DFT results

* GeTaV in P4/nmm, neutral Ge-on-vanadium antisite, 24-atom cell: DFT-r2SCAN average displacement of first-nearest-neighbor atoms away from the defect site -0.022 Å, maximum host-atom displacement 0.132 Å